First-principles data

Neutral yttrium on the scandium site (site 1 of 2) in YSc4Al2N7 [C2/m] (supercell of 42 atoms) was studied in HSE06 hybrid DFT, where its calculated widest band gap in the vicinity of the Fermi level equals 1.493 eV and its calculated energy separation between the highest filled and lowest empty states equals 1.493 eV.

The neutral sulfur self-interstitial in HgZnSTe [I2_12_12_1] (supercell of 32 atoms) was studied in r2SCAN+SOC, where its calculated widest band gap in the vicinity of the Fermi level equals 0.724 eV and its calculated energy separation between the highest filled and lowest empty states equals 0.724 eV.